Simulation summary

Task: estimate the r²SCAN+rVV10//rev-vdW-DF2 result for the surface reaction NH3_ads → NH2_ads + H_ads on Ru(10-15) with 8.9 × 10¹⁴ cm⁻² of preadsorbed O (1.35 nm² cell) (remark: not checked against measurements; the layer rearranges into a higher form than its reference, and a lower one may exist; the search may have missed a lower arrangement of the layer).
Answer: surface reaction energy ΔE, each adsorbate in its own cell 0.84 eV

Task: estimate the DFT-PBEsol result for B19 MoRh (remark: not checked against measurements; the lattice has imaginary phonons at 295 K in one or more functionals).
Answer: areal ballistic conductance for transport normal to the (001) plane 0.958 ×10¹⁵ S/m², areal ballistic conductance for transport normal to the (100) plane 1.10 ×10¹⁵ S/m², areal ballistic conductance for transport normal to the (010) plane 1.27 ×10¹⁵ S/m², areal ballistic conductance for transport normal to the (110) plane 1.30 ×10¹⁵ S/m², areal ballistic conductance for transport normal to the (101) plane 1.11 ×10¹⁵ S/m² and areal ballistic conductance for transport normal to the (011) plane 1.23 ×10¹⁵ S/m²

Q: What does ωB97X-D3(BJ) give for gaseous Ge(NMe2) (name: (dimethylamido)germanium)?
A: The zero-point vibrational energy is 2.244 eV.

Q: What does ωB97X-D3(BJ) give for the transition state of the gas-phase reaction Si(CH3)3(NHSi(CH3)3) + SiF(OH)(OSiH3)2 → Si(CH3)3(OSiF(OSiH3)2) + Si(CH3)3(NH2) (singlet path; second reactant: a molecular model of a silanol beside a fluoride; surface modeled: silica)?
A: The unsigned imaginary frequency ν_i is 147 cm^-1 and the net charge of the first reactant fragment from Hirshfeld population analysis is 0.38 e.

Task: estimate the B2GP-PLYP-D3(BJ)//ωB97X-D3(BJ) result for Br⁻ production by DEA to gas-phase CrBr3 with CrBr2 as the neutral fragment (remark: not checked against measurements).
Answer: thermochemical threshold at 0 K -0.92 eV

Q: What does DFT-HSE06 give for an interstitial Pd atom in α-quartz SiO2 (in the lowest form on its migration path) (remark: a rival form or path lies close; not checked against measurements)?
A: The algebraically smallest eigenvalue of P_ij, the elastic dipole tensor, in the 0 charge state (positive if the crystal expands) is 3.2 eV, the intermediate principal elastic dipole component, charge 0 (sign convention: positive = expansive) is 3.3 eV and the P_1 in the 0 charge state (elastic dipole principal values ordered P_1 ≥ P_2 ≥ P_3, positive for dilatation of the crystal) is 3.9 eV.

Task: estimate the r²SCAN-D4//PBE0-D3(BJ) result for the gas-phase reaction Cd(OMe)2 → CdH(OMe) + HCHO (remark: not checked against measurements).
Answer: heat of reaction at 298 K (ΔH, negative if exothermic) 74.0 kJ/mol

Q: What does CCSD(T)//PBE0-D3(BJ) give for the gas-phase reaction Ir(MeCp)(chd) + NH3 → Ir(NH2)(chd) + MeCpH (chd: 1,3-cyclohexadiene) (remark: not checked against measurements)?
A: The heat of reaction at 298 K (ΔH, negative if exothermic) is 193.6 kJ/mol.

Task: estimate the DFT-HSE06 result for N on O's site in amorphous In-Zn oxide (In:Zn = 1:1) (at an O site originally bonded to Zn at 1.97 Å, In at 2.17 Å, In at 2.17 Å, In at 2.22 Å) (remark: a learned potential made the glass; not checked against measurements, and a related check on crystals missed; one site in one model).
Answer: transition level (+/-) above E_v 1.36 eV

Task: estimate the scalar-relativistic PBE0 result for a pair of neutral Al and I atoms in vacuum (lowest electronic state found, head-on collision, by centre-of-mass energy) (remark: not checked against measurements).
Answer: apsis of the collision at 1000 eV 0.549 angstrom and apsis of the collision at 3000 eV 0.3682 angstrom

Task: estimate the scalar-relativistic Hartree-Fock result for an isolated pair of neutral Pd and Xe atoms (lowest electronic state found, head-on collision, by centre-of-mass energy) (remark: not checked against measurements).
Answer: apsis of the collision at 1000 eV 0.727 angstrom and apsis of the collision at 3000 eV 0.524 angstrom

Q: What does DFT-HSE06 give for V_O–N complex near the a-SiO2/a-InGaZnO4 interface, model 2 (1.7 Å into the amorphous SiO2 from interface 1) (remark: one site in one model; this method missed its lab check)?
A: The +2/+1 trap level above the valence band edge of amorphous InGaZnO4 is 0.96 eV, the +1/0 trap level above the valence band edge of amorphous InGaZnO4 is 1.45 eV and the 0/-1 trap level above the valence band edge of amorphous InGaZnO4 is 2.48 eV.